Crystal & Case & Theory & Remark & Common logarithm of the fraction of sites occupied by the intact molecule at equilibrium at 400 °C, disregarding reactions \\
\hline
amorphous SiO$_2$ surface bearing 4.1 OH groups per nm² & MoCl5 adsorbed on a full inhibitor layer of acetic acid (bound by AcOH + OH* → C2H3O2* + H2O; 3.4 per nm²), cell footprint 1.45 nm², gas pressure set to 10 Pa & transition-state theory on optB88-vdW//r²SCAN+rVV10 & not checked against measurements; one patch of a glass that a learned potential made; the slab has a lower form; with estimated vibrations & -4.8 \\